{"formula": "BeZnGe2As4", "sg": "No. 82", "case": "(100) surface plane, 13.8 Å thin film", "xc": "r2SCAN meta-GGA", "conduction band minimum below the vacuum level [eV]": 4.30}
{"formula": "Ag2AuGaF6", "sg": "No. 12", "case": "(010) surface plane, 4.3 Å thin film", "xc": "r2SCAN+D3(BJ)-ATM", "conduction band minimum below the vacuum level [eV]": 4.25}
{"formula": "TiSnPtSe6", "sg": "No. 149", "case": "sheet, layer number N = 1", "xc": "r2SCAN+rVV10", "conduction band minimum below the vacuum level [eV]": 5.40}
{"formula": "Zr2Se3Te", "case": "sheet", "xc": "vdW-DF-cx", "conduction band minimum below the vacuum level [eV]": 5.07}
{"formula": "CaIn2Ge2", "sg": "No. 164", "case": "(11-20) surface plane, 4.4 Å thin film", "xc": "r2SCAN+D3(BJ)-ATM", "conduction band minimum below the vacuum level [eV]": 3.89}
{"formula": "MnS6F2", "sg": "No. 12", "case": "sheet, layer number N = 1", "xc": "HSE06+D3", "remark": "not the ground state", "conduction band minimum below the vacuum level [eV]": 3.54}
{"formula": "ordered Cd0.6Hg0.4S0.8Se0.2", "sg": "No. 119", "case": "(100) surface plane, 8.3 Å thin film", "xc": "r2SCAN meta-GGA", "conduction band minimum below the vacuum level [eV]": 4.55}
{"formula": "HfAs", "sg": "No. 63", "case": "(001) surface plane, 4.4 Å thin film", "xc": "HISS", "remark": "doubtful", "conduction band minimum below the vacuum level [eV]": 3.91}
{"formula": "TiGeO4", "sg": "No. 12", "case": "(100) surface plane, 14.0 Å thin film", "xc": "GGA-PBEsol", "conduction band minimum below the vacuum level [eV]": 4.19}
{"formula": "LaH2I", "sg": "No. 166", "case": "sheet, 2L", "xc": "rVV10", "conduction band minimum below the vacuum level [eV]": 3.99}
{"formula": "vacancy-ordered double perovskite K2TiCl6", "sg": "No. 225", "case": "(111) surface plane, 5.6 Å thin film", "xc": "GGA-PBEsol", "conduction band minimum below the vacuum level [eV]": 4.59}
{"formula": "ordered Cd0.5Hg0.5S", "sg": "No. 160", "case": "(11-20) surface plane, 8.3 Å thin film", "xc": "r2SCAN meta-GGA", "conduction band minimum below the vacuum level [eV]": 4.55}
{"formula": "Ba2Zr3O8", "sg": "No. 12", "case": "(110) surface plane, 11.5 Å thin film", "xc": "r2SCAN meta-GGA", "conduction band minimum below the vacuum level [eV]": 1.07}
{"formula": "ordered AlP0.2As0.2Sb0.6", "sg": "No. 44", "case": "(010) surface plane, 8.4 Å thin film", "xc": "DFT-LDA", "conduction band minimum below the vacuum level [eV]": 4.41}
{"formula": "SrNiF4", "sg": "No. 36", "case": "(010) surface plane, 7.2 Å thin film", "xc": "r2SCAN meta-GGA", "remark": "not the ground state", "conduction band minimum below the vacuum level [eV]": 3.52}
{"formula": "BaV2F12", "sg": "No. 1", "case": "sheet, layer number N = 1", "xc": "r2SCAN+D3(BJ)", "conduction band minimum below the vacuum level [eV]": 6.92}
{"formula": "Fe5O8", "case": "(110) film, around 10 angstroms thick, outermost oxygen swapped out for selenium", "xc": "HSE06 hybrid DFT", "remark": "doubtful", "conduction band minimum below the vacuum level [eV]": 5.78}
{"formula": "CaGeO3 perovskite", "sg": "Pnma", "case": "(100) surface, 5.3 Å film", "xc": "r2SCAN meta-GGA", "conduction band minimum below the vacuum level [eV]": 2.42}
{"formula": "Cs2MoOCl5", "sg": "I4mm", "case": "(100) surface, 14.3 Å film", "xc": "HSE12s", "conduction band minimum below the vacuum level [eV]": 4.12}
{"formula": "LaPSe", "sg": "No. 62", "case": "(110) surface plane, 10.3 Å thin film", "xc": "r2SCAN meta-GGA", "conduction band minimum below the vacuum level [eV]": 3.16}
{"formula": "Rb2ZnAsH", "sg": "P21/m", "case": "(100) surface, 13.4 Å film", "xc": "GGA-PBEsol", "conduction band minimum below the vacuum level [eV]": 0.90}
{"formula": "BaBi2O6", "sg": "P-31m", "case": "(11-20) surface, 11.2 Å film", "xc": "r2SCAN meta-GGA", "conduction band minimum below the vacuum level [eV]": 5.73}
{"formula": "SnPt3S4Se4", "sg": "No. 8", "case": "sheet, 2L", "xc": "rVV10", "remark": "doubtful", "conduction band minimum below the vacuum level [eV]": 5.15}
{"formula": "NaTl2CrCl6", "sg": "No. 164", "case": "(10-10) surface plane, 11.9 Å thin film", "xc": "HSE06 hybrid DFT", "conduction band minimum below the vacuum level [eV]": 3.50}